Simulation summary

We ran rev-vdW-DF2 on the reaction Ti(CH3CH(CH3)O)4* → Ti(CH3CH(CH3)O)3(CH3C(CH3)O)* + H* on Si-terminated C54-TiSi2(111) precovered with 3.3 N(CH3)2 per nm² (1.82 nm² cell) (remark: this method missed its lab check on clean surfaces' barriers; it binds differently on the clean surface) and found that its energy of the transition state less that on the clean surface, both relative to the gas is 1.68 eV. We ran HSE06-D3(BJ)//r²SCAN+rVV10 on the reaction Zn-O-H* + TiCl4 → Zn-O-TiCl3* + HCl (next cycle's ligand exchange; following O-H* + ZnMe2 → O-ZnMe* + CH4 and then O-ZnMe* + H2O → O-Zn(OH)* + CH4; the grafted Zn is bonded to one O and one OH of the surface) on α-cristobalite SiO$_2$(101) with a single-silanol density of 4.9 nm⁻² (periodic cell with a 1.63 nm² cross section) (remark: not checked against measurements; other bonds change too) and found that its reaction energy (from the separated reactants to the separated products) is -0.58 eV, its reaction energy (from the separated reactants to the adsorbed products, before desorption) is -0.89 eV and its desorption energy of the gaseous product is 0.31 eV. When an extra Mo atom in hydrogenated amorphous silicon carbonitride (SiCN:H) with 21% H (Fermi level at mid-gap) is calculated with r²SCAN+rVV10 on r²SCAN geometries (remark: not checked against measurements; the glass is a bond-switching model; no lower charge was tried; the guest binds to a flaw of the glass in some cells), the most stable charge state is 0.00 e. When C on O's site next to Y on Hf's site in monoclinic HfO2 [P21/c] (in its lowest form at each charge) is calculated with DD-r²SCAN (remark: not checked against measurements), the relaxation volume (charge +2, Fermi level at the valence band top) is 2.9 Å³ and the relaxation volume (charge +2, Fermi level at the conduction band bottom) is 5.4 Å³. We ran r²SCAN-D4//ωB97X-D3(BJ) on the gas-phase abstraction Ir(EtCp)(CO)2 + Cl → Ir(cyclo[C(CHCH3)CHCHCHCH])(CO)2 + HCl (remark: the same calculation in ωB97M-V missed its lab check on transition metals' reaction enthalpies) and found that its reaction enthalpy at 298 K is -83.2 kJ/mol. When the AlClF$_2$···SnCl$_3$F product complex formed by gas-phase ligand exchange between AlF$_3$ and SnCl$_4$ (singlet spin state) is calculated with ωB97X-D3(BJ), the Sn-F distance (bond that the reaction forms) is 2.08 Å and the Sn-F Mayer bond order (bond that the reaction forms) is 0.40. When a complex of a missing Si atom and a Ti dopant on a Hf site (v$_{\mathrm{Si}}$–Ti$_{\mathrm{Hf}}$) in zircon-type hafnium silicate (charge -3, spin 1/2, about Cs symmetry, nucleus: Hf with 8 O at 1.97 to 2.40 Å, 2.12 Å from the atom with the most spin) is calculated with PBEsol on HSE06 geometries (remark: the isotropic part lacks core polarization), the isotropic ¹⁷⁷Hf hyperfine coupling a is -1.37 MHz and the axial ¹⁷⁷Hf hyperfine coupling b (A∥ = a + 2b) is 1.54 MHz. We ran HSE06 on a complex of a missing C atom and a S dopant on a C site (v$_{\mathrm{C}}$–S$_{\mathrm{C}}$) in 4H-silicon carbide [No. 186] (4H polytype, charge +1, spin 1/2, on the hexagonal site of C and the quasi-cubic site of C, about Cs symmetry, nucleus: C with 4 Si at 1.87 to 2.01 Å, 3.46 Å from the atom with the most spin, mean of 2 alike) and found that its principal ¹³C hyperfine value (smallest in size) is 31.1 MHz, its principal ¹³C hyperfine value (middle in size) is 31.4 MHz, its principal ¹³C hyperfine value (largest in size) is 45.1 MHz and its core-polarization part of the isotropic ¹³C hyperfine coupling is -4.54 MHz.